Simulation summary

With PBEsol, we obtain for orthorhombic AgIrRu2 in Pmmm a lattice constant a of 2.690 Å, a lattice constant b of 3.851 Å, a lattice constant c of 5.523 Å, a density of 14.57 g/cm³ and a mean distance to the nearest neighbour of 2.620 Å.